Simulation summary

We ran r2SCAN meta-GGA on Zn on W's site next to a vacancy of W in W in Im-3m (in the lowest form on its migration path) (remark: the same calculation in PBEsol missed its lab check) and found that its relaxation volume is -7.1 Å³.

We ran r2SCAN meta-GGA on wurtzite ZnO with uncompensated vacancies on 6.25% of the O sites (stress-free, Zn48O45 cell) (remark: not checked against measurements) and found that its static permittivity perpendicular to c (at fixed strain) is 9.65 and its static permittivity along c (at fixed strain) is 10.45.

When an antiparallel-stacked HfS2 bilayer in the AbC AcB configuration (sites labeled bottom to top, uppercase for anions and lowercase for cations) is calculated with HSE06 on r2SCAN+rVV10 geometries (remark: not checked against measurements), the calculated band gap is 2.0 eV.

When the reaction Mo((CH3)3CN)* → Mo(CH3C(CH2)(CH3)N)* + H* on Mo/N-terminated β-Mo2N(001) is calculated with optB88-vdW//rev-vdW-DF2 (remark: this method puts whole depositions too far uphill; the program warned about an electronic state), the reaction energy (each species adsorbed separately) is 0.10 eV.

We ran r2SCAN+rVV10//rev-vdW-DF2 on the surface reaction HCO* → CH* + O* on the Al-terminated γ-TiAl(110) surface (remark: not checked against measurements; the slab's lower magnetic state isn't used) and found that its reaction energy (each species adsorbed separately) is -2.30 eV.

We ran r2SCAN+rVV10 on the etch step (*Si)3SiBr + Br2(g) → (*Si)2SiBr2 + *SiBr (Br2 breaking the Si-Si back bond) on Si(111) covered by 1 ML Br (one per top Si atom) (1.15 nm² slab cell) and found that its zero-point correction to the adsorption energy before reaction is 0.01 eV.

We ran HSE06-D3(BJ)//r2SCAN+rVV10 on the ligand transfer F* + SiCl4 → Cl* + SiFCl3, which hands Cl to a top Ga atom (originally bonded to 3 F and 2 O; already with 2 Cl in place of as many F) on β-Ga2O3(010) slab with a fluorinated surface holding 11.6 F per nm² (1.37 nm² slab cell) (remark: not checked against measurements; the surface is metastable, as it has a lower form) and found that its adsorption energy before reaction (negative if bound) is -0.65 eV.

When the reaction Si-H + H2 → Si-H + H2 of one molecule with one Si-H bond in a-SiCN:H with 39 at.% H (modeled as Si36N22C28H54) (reaction at Si having 1 Si–H, 1 Si–N and 2 Si–C bonds, cleaving a representative 1.49 Å bond to H that is coordinated to 1 Si) is calculated with r2SCAN+rVV10 (remark: this method missed its lab check on reaction energies; the glass is a bond-switching model; an exchange, so it measures only a rearrangement of the glass), the free energy of reaction (each gas at 1 bar, with the by-product removed to the gas, 25 °C) is 0.00 eV, the free energy of reaction (each gas at 1 bar, with the by-product removed to the gas, 400 °C) is 0.00 eV and the free energy of reaction (each gas at 1 bar, with the by-product removed to the gas, 900 °C) is 0.00 eV.

When an O atom (bonded to 2 Ga and 1 Zn at 1.83 to 2.06 Å) in In-Ga-Zn oxide (amorphous, 1:3:2 metal atomic ratio) (pristine structure from quench run 4) is calculated with r2SCAN meta-GGA (remark: such values missed their lab check; a learned potential made the glass), the quadrupole coupling C_Q of ¹⁷O is 5.35 MHz and the field-gradient asymmetry η is 0.53.

When gaseous Ni(CH2CHCH2)(CH3O) is calculated with ωB97X-D3(BJ), the dipole moment is 2.81 D.

We ran r2SCAN ΔSCF on r2SCAN+rVV10 geometries on an S atom (in a molecule with no bond to the surface; bonded to H and C; accepting 2 H bonds from O) of intact adsorbed BuSH on amorphous SiO2 with 4.1 OH groups/nm² (coverage 0.69 × 10¹⁴ cm⁻²) (remark: its lab check passed, but had no case like this; one small patch, and a learned potential made the glass; the surface is metastable, as it has a lower form) and found that its core-level S 2p3/2 binding energy (from the vacuum level of the adsorbate-free surface, calibrated to one measured line) is 169.57 eV.

We ran ωB97X-D3(BJ) on gaseous NI2⁺ (triplet, cation of: nitrogen diiodide) (remark: a ground state's spin is unsure) and found that its Hirshfeld charge on the N atom is -0.10 e, its Hirshfeld charge on each I atom is 0.55 e, its Hirshfeld spin population on the N atom is 1.04 and its Hirshfeld spin population on each I atom is 0.48.

We ran one-shot HSE06 on r2SCAN+rVV10 orbitals and geometries on a free-standing (100) film of 6 cation layers cut from monoclinic (P21/c) ZrO2 (in-plane lattice relaxed, with areas as cut, bare) (remark: not checked against measurements) and found that its surface energy (mean of both faces) is 1.6 J/m² and its energy relative to the bulk monoclinic (P21/c) phase is 466.1 meV per cation.

When SiHCl2(ads) on Si-terminated t-MoSi2(112) (O precoverage = 12.1 nm⁻²) (slab cell with a surface area of 1.24 nm²) is calculated with rev-vdW-DF2 (remark: the surface itself rearranges; the layer has a lower arrangement that the search missed; may include a further rebuilding of the surface), the shortest bond from adsorbate Si to surface Si is 2.42 Å, the shortest bond from adsorbate Cl to surface Si is 2.48 Å, the longest Cl-Si bond length within the adsorbate is 2.21 Å and the Si-H bond length within the adsorbate is 1.48 Å.

When the gas-phase dissociation La(NH2) → La + NH2 is calculated with ωB97M-V//ωB97X-D3(BJ) (remark: not checked against measurements; an atom's spin-orbit lowering may be too small), the bond dissociation energy at 0 K is 4.07 eV.

We ran HSE06 hybrid DFT on interstitial O in amorphous InGaZnO4 (cooled at 3 K/ps) (at a site where it rests at charge 0 as a peroxide ion, with O bonded to Ga at 1.89 Å, In at 2.19 Å, and O bonded to Zn at 1.96 Å, In at 2.25 Å, Ga at 2.33 Å, Fermi level at the conduction band minimum, against ½O2) (remark: a learned potential made the glass; not checked against measurements, and a related check on crystals missed; one site in one model) and found that its formation energy (charge 0) is 1.04 eV and its formation energy (charge -2) is -1.33 eV.

We ran harmonic transition-state theory on RPBE//rev-vdW-DF2 on RhCl(CO)2* → Rh(CO)2* + Cl* on Rh(111) precovered with 6.0 CH3/nm² (slab cell with a surface area of 1.01 nm²) (remark: the layer rearranges into a higher form than its reference, and a lower one may exist; the search may have missed a lower arrangement of the layer; may be too fast, as any rise to the separated fragments isn't counted) and found that its log10 of the forward rate constant in s⁻¹ (200 °C) is 9.8, its log10 of the forward rate constant in s⁻¹ (300 °C) is 10.4, its log10 of the forward rate constant in s⁻¹ (400 °C) is 10.9 and its log10 of the reaction probability per collision from the gas (300 °C, if the layer doesn't block it) is -0.2.

We ran PBE0-D3(BJ)/SMD//B3LYP-D4 on aqueous Si–N bond cleavage in Si(NH2)2F-NHSiH3 (Si3N4 cluster model) by H2O with the assistance of H2SO4 (3 extra explicit H2O, [preassociated etchant] = 1 M, associative mechanism) (remark: this method missed its lab check; probably overstates the barrier, as another protonated group would leave first; ωB97M-V's Si-N barriers are far below those from measured etch rates) and found that its Gibbs energy barrier at 25 °C (largest rise from the reactants or any minimum reached first) is 69.2 kJ/mol and its log10 of the Eyring rate per bond in s⁻¹ (25 °C, 1 mol/L of preassociated etchant) is 0.7.

We ran r2SCAN+rVV10 on rescaled PBEsol geometries on the ledge along [011] on the (100)-oriented surface of iridium in Fm-3m (obtained from the unreconstructed stepped (5 -1 1) surface with single-layer steps and 6.8 Å terraces) (remark: such dipoles came out smaller than the few measured ones) and found that its step dipole moment per period (positive if it lowers the work function) is 0.126 D.

We ran transition-state theory on optB88-vdW//r2SCAN+rVV10 on the reaction Hf(NMe2)4 → Hf(NMe2)3* + NMe2* (Hf(NMe2)4 = tetrakis(dimethylamido)hafnium) at a full inhibitor layer of C6H6 (bound by C6H6 → C6H6*; 2.5 per nm²) on clean Ru(0001) surface (supercell area 1.57 nm², p_gas = 10 Pa) (remark: not checked against measurements; from a constrained structure, not a true saddle; includes a rearrangement of the surface; the inhibitors move aside, over an unknown barrier; the product can fall back, so it assumes a further step that takes 1 s; with estimated vibrations) and found that its log10 of the net rate per site in s⁻¹, ignoring competing reactions (150 °C) is -20.8, its log10 of the net rate per site in s⁻¹, ignoring competing reactions (250 °C) is -20.6 and its log10 of the net rate per site in s⁻¹, ignoring competing reactions (350 °C) is -20.5.

When the bimolecular gas-phase abstraction step O + SiH(CH3)3 → SiH(CH2)(CH3)2 + OH is calculated with ωB97X-D3(BJ), the reaction entropy at 298 K and 1 bar is 41.0 J/(mol K) and the zero-point contribution to the reaction enthalpy is -14.2 kJ/mol.

We ran PBE0-D3(BJ)//ωB97X-D3(BJ) on the gas-phase electron-impact dissociative ionization e + Ir(CO)(PH3) → Ir(CO)⁺ + PH3 + 2e (remark: not checked against measurements) and found that its thermochemical threshold energy at 0 K is 10.43 eV.

When a pair made of the vacancy and the vacancy (Va_Ge–Va_Ge) in diamond-cubic germanium (at the measured lattice, charge -3, spin 1/2, about C1 symmetry, nucleus: Ge with 3 Ge at 2.50 to 2.52 Å, 5.36 Å from the atom with the most spin) is calculated with HSE06 hybrid DFT (remark: probably depends on the cell's size; sensitive to the k-mesh; the isotropic part lacks core polarization), the isotropic ⁷³Ge hyperfine coupling a is -49.7 MHz and the axial ⁷³Ge hyperfine coupling b (A∥ = a + 2b) is -0.90 MHz.

We ran r2SCAN+rVV10 on one CH4 molecule in Si32C16O48H32 supercell representing OSG (SiCOH) with one CH2 bridge per three oxygen bridges (TS structure at one cell's bottleneck, ring: 11 Si, 5 C, 6 O, center to nearest atom of undisturbed glass: 1.43 Å, shortest contact: H–H 1.79 Å) (remark: the glass is a bond-switching model) and found that its harmonic wavenumber of the guest with the glass held still (13th highest mode) is 240 cm-1 and its harmonic wavenumber of the guest with the glass held still (14th highest mode) is 130 cm-1.

When an In atom (bonded to 6 O at 2.10 to 2.30 Å) in In-Ga-Zn oxide (amorphous, 3:1:2 metal atomic ratio) (pristine structure from quench run 7) is calculated with r2SCAN with semicore states (remark: such values missed their lab check, which had only other elements; a learned potential made the glass), the quadrupole coupling C_Q of ¹¹⁵In is 158 MHz.

We ran r2SCAN+rVV10 on a parallel bilayer of WS2 with its upper layer shifted 5/12 of the cell's long diagonal from AbA AbA stacking (at +2% biaxial strain, sites lettered from the bottom, anions in capitals, AbA BcB is at 1/3) (remark: not checked against measurements) and found that its energy relative to AbA BcB stacking is 8.54 meV per unit cell, its interlayer spacing between the facing atomic planes is 3.171 Å and its electrostatic potential step (vacuum above minus below) is -37.9 mV.

When an O atom (bonded to 1 In, 1 Ga and 1 Zn; to 1 In, 1 Ga and 2 Zn without the defect; 3.04 Å from the defect) at an O vacancy holding two H (charge +2; as one H on metal and a hydroxyl; the missing O was bonded to 1 In, 1 Ga and 1 Zn; nearest metals Ga at 2.1 Å, Zn at 2.5 Å, In at 2.7 Å, Zn at 3.3 Å and Ga at 3.5 Å) in In-Ga-Zn oxide (amorphous, 1:3:6 metal atomic ratio) is calculated with r2SCAN meta-GGA (remark: not checked against measurements; a learned potential made the glass; without the cell's charged background, about 0.2 eV higher per unit of positive charge; with the core hole its sign may differ), the initial-state O 1s binding-energy shift (relative to its element's mean in the defect-free film) is 0.30 eV and the initial-state O 1s binding-energy shift (relative to the same atom without the defect) is 0.29 eV.

When the gas-phase dissociation MoMe(CO) → MoMe + CO is calculated with B2GP-PLYP-D3(BJ)//ωB97X-D3(BJ) (remark: not checked against measurements), the bond dissociation energy at 0 K is 0.98 eV.

We ran transition-state theory on rev-vdW-DF2//r2SCAN+rVV10 on tetrakis(ethylmethylamido)hafnium adsorbed on a full inhibitor layer of butanethiol (bound by BuSH + OH* → C4H9S* + H2O; 3.3 per nm²), less one molecule per cell, on amorphous HfO2 with 6.7 OH per nm² (1.19 nm² cell) (remark: not checked against measurements; one patch of a glass that a learned potential made; with estimated vibrations) and found that its Arrhenius activation energy of molecular desorption (250 °C) is 0.91 eV, its log10 of the rate constant of molecular desorption in s⁻¹ (150 °C) is 9.6, its log10 of the rate constant of molecular desorption in s⁻¹ (250 °C) is 11.7 and its log10 of the rate constant of molecular desorption in s⁻¹ (350 °C) is 13.1.

We ran scalar-relativistic Hartree-Fock on an isolated pair of neutral Be and Mo atoms (lowest electronic state found, relative to the separate atoms) (remark: not checked against measurements) and found that its interaction energy (0.8 Å apart) is 87.44 eV, its interaction energy (0.9 Å apart) is 55.05 eV, its interaction energy (1 Å apart) is 35.28 eV, its interaction energy (1.1 Å apart) is 23.46 eV, its interaction energy (1.2 Å apart) is 16.47 eV and its interaction energy (1.3 Å apart) is 11.92 eV.

We ran r2SCAN-D4/SMD//B3LYP-D4 with no outer waters on the aqueous conversion of [Cu(CHN4)(H2O)4]⁺ (square pyramidal, doublet, ligand bound by 1 ring N) to [Cu(CHN4)(H2O)3]⁺ (square planar, doublet, ligand bound by 1 ring N) (balanced by liquid water; ligand, in any protonation state: tetrazolate) (remark: not checked against measurements) and found that its standard Gibbs energy change at 25 °C is 15.3 kJ/mol.

When the reaction FeH* + Cl* → Fe vacancy + FeHCl(g) at a top Fe atom (originally bonded to 5 Cl) on FeCl2 (10-14) (1.50 nm² slab cell) is calculated with r2SCAN+rVV10 (remark: not checked against measurements; a structure isn't fully relaxed; includes a rearrangement of the surface; the vacancy's form may be peculiar to r2SCAN+rVV10), the desorption energy of the etch product is 2.46 eV.